* a-In–Ga–Zn–O with cation ratio In:Ga:Zn = 3:2:1, O atom (bonded to 1 In, 2 Ga and 1 Zn at 1.93 to 2.16 Å), defect-free quenched configuration #8: r2SCAN with semicore states (remark: such values missed their lab check; a learned potential made the glass) nuclear quadrupole coupling constant C_Q of ¹⁷O 1.03 MHz
* bare Ag(111), ordered monolayer of the phosphonic acid C6H7O3P (R-PO(OH)2 → RPO3H* + ½ H2, R = phenyl), 4.63 molecules per nm², 2 per cell: rev-vdW-DF2 (remark: this kind of calculation missed its lab check) monolayer thickness (top atom of the uncoated surface to top atom of the molecules, excluding H) 7.3 Å
* bare GaAs (110) substrate, F atom (bonded to Ga of the surface; one of 2 alike) of reacted SF6 (split into F3S (with no bond to the surface) and 3 × F (on Ga)), θ = 0.74 nm⁻²: r2SCAN ΔSCF on r2SCAN+rVV10 geometries (remark: not checked against measurements; other products may be lower) ΔBE(F 1s) vs. F bonded to S in SF6(g) -5.42 eV, initial-state contribution to the F 1s core-level shift relative to F bonded to S in gas-phase SF6 -2.24 eV, F 1s core-level shift minus its initial-state part, relative to F bonded to S in gas-phase SF6 -3.18 eV
* bare TiN(100), surface Ti atom (bonded to 5 N, and to F of the adsorbate; 0.1 Å below the adsorbate-free surface's top heavy atom; one of 2 alike) beside intact adsorbed CH2F2, coverage 0.86 per nm²: r2SCAN ΔSCF on r2SCAN+rVV10 geometries (remark: its lab check passed, but had no case like this; its calibration, in a metal, may not carry over) BE(Ti 2p3/2) relative to the Fermi edge with single-line experimental calibration 454.82 eV
* V_O near the a-La2O3/a-HfO2 interface, at a depth of 5.7 Å in amorphous La2O3 from interface 1, 4-fold coordinated by La: HISS (remark: one site in one model; includes a wider rearrangement of the stack; not converged with the cell's size; the same calculation in HSE06 missed its lab check) effective electron correlation energy, U_eff, of the defect in charge state -1 0.44 eV
* reaction Al(CH3)2Cl* → Al(CH3)2* + Cl* on Al-terminated θ-CuAl2(001) precovered with 2.2 Me-amd per nm², 1.83 nm² cell, Me-amd: N,N'-dimethylacetamidinate: RPBE//rev-vdW-DF2 (remark: the layer has a lower arrangement that the search missed; counts from the reactant's rearranged layer; the top may be too high, as its layer is in a higher form than the reactant's; the clean surface's cell may differ in width) transition-state energy relative to that on the clean surface, both referenced to the gas phase 0.68 eV
* second intermediate in the aqueous cleavage of the Si-Ge bond of Si(OH)3-GeH3 (a cluster model of SiGe) by acid hydrolysis with H3O⁺, 3 further explicit waters, etchant at 1 mol/L, associative path; at this point: with the bond broken and a new group on the center: ωB97M-V/SMD//B3LYP-D4 IAO atomic charge at the Si centre 1.98 e, q_IAO(leaving Ge) -0.33 e
* reaction IrF* → Ir* + F* on Al/Ir-terminated IrAl(110) precovered with 15.6 Al per nm², 1.02 nm² surface supercell: r2SCAN+rVV10//rev-vdW-DF2 (remark: this method puts whole depositions too far uphill; the surface itself rearranges) reaction energy at infinite separation of the adsorbed species -0.62 eV
* a free-standing (101) film of 8 cation layers cut from polar orthorhombic (Pca21) Hf0.5Zr0.5O2, polar axis c, Hf and Zr in alternate planes, with 1 × (3 O replaced by 2 N) on each face per 37 Å² cell, faces named by its polarization as cut: r2SCAN+rVV10 (remark: not checked against measurements; the film left that phase as it relaxed, and what it became depends on the search) cation Bader charge averaged over cation layer 1 (layer 1 at the positive polar face) 2.46 e, cation Bader charge averaged over cation layer 2 (layer 1 at the positive polar face) 2.58 e, cation Bader charge averaged over cation layer 3 (layer 1 at the positive polar face) 2.64 e, cation Bader charge averaged over cation layer 4 (layer 1 at the positive polar face) 2.67 e, cation Bader charge averaged over cation layer 5 (layer 1 at the positive polar face) 2.67 e, cation Bader charge averaged over cation layer 6 (layer 1 at the positive polar face) 2.64 e
* hydroxylated α-cristobalite SiO2(101) (single silanols, 4.9 OH/nm²), C atom (in C13H17HfO4; bonded to H, O and 2 C) of the adsorbed product of the step O-Hf(MeCp)2(OMe)* + O3 → O-Hf(MeCp)(OMe)(MeCpO3)* (earlier: Hf(MeCp)2Me(OMe) binds at O-H and loses Me as CH4), θ = 0.61 nm⁻²: PBEsol ΔSCF on r2SCAN+rVV10 geometries (remark: not checked against measurements; the product may have lower forms) core-level C 1s binding-energy shift (relative to C bonded to H, 2 C and Hf in gaseous Hf(MeCp)2Me(OMe), a mean over 4 such atoms) 1.94 eV
* MgZn7Se8 in F-43m, Pb on Mg's site, an ordered alloy: r2SCAN with HSE06 band edges zero-phonon line for electron capture in charge state +1 1.33 eV, lattice reorganization energy λ (e⁻ capture, initial q = +1) 0.25 eV, average phonon energy ⟨ħω⟩ for electron trapping at a defect of charge +1 24 meV, Huang–Rhys factor S (lower bound, electron capture, q = +1) 10.2, classical electron capture barrier ΔE_b (initial charge +1) 1.17 eV, free-to-bound emission linewidth at 300 K (electron capture in charge state +1) 0.28 eV
* gaseous LaCl2(OEt), name: dichloro(ethoxo)lanthanum: r2SCAN-D4//ωB97X-D3(BJ) (remark: not checked against measurements) vertical ionization energy 9.34 eV, adiabatic ionisation energy 8.92 eV, electron affinity (vertical) 1.00 eV, AEA 1.06 eV, E(neutral) − E(anion) at the anion's equilibrium geometry 1.18 eV
* 2H-molybdenum diselenide in No. 194, point defect Pt_Mo: r2SCAN+rVV10 with HSE06 band edges (remark: spin-orbit coupling matters here, and is left out; less sure for a partly filled d or f shell) ε(+/0) − E_v 0.29 eV, E_c − ε(+/0) 1.10 eV, ε(0/−) − E_v 0.70 eV, E_c − ε(0/−) 0.70 eV
* the reaction HCOOH* → CHOH* + O* on Rh(211) precovered with 1.7 (MeCp) per nm², 1.78 nm² cell: RPBE//rev-vdW-DF2 (remark: the layer has a lower arrangement that the search missed; any barrier to entering the layer is left out) apparent activation energy relative to the gas-phase reactant 0.77 eV
* diamond-cubic germanium in No. 227, point defect Mn_i, at the measured lattice, charge +2, spin 5/2, about Td symmetry, nucleus: Ge with 4 Ge at 2.44 to 2.45 Å, 4.71 Å from the atom with the most spin, mean of 12 alike: DD-PBE0 on HSE06 geometries (remark: the isotropic part lacks core polarization) isotropic component of the germanium-73 hyperfine tensor -0.78 MHz, ⁷³Ge dipolar hyperfine constant T (A∥ = a_iso + 2T) -0.08 MHz
* 2H-aluminum nitride, point defect Au_Al, charge q = +2, electron spin 1, symmetry ≈ C_3v: PBEsol on HSE06 geometries total spin-up minus spin-down population of the Al atoms 0.09 electrons, total spin-up minus spin-down population of the Au atoms 0.44 electrons, total spin-up minus spin-down population of the N atoms 1.48 electrons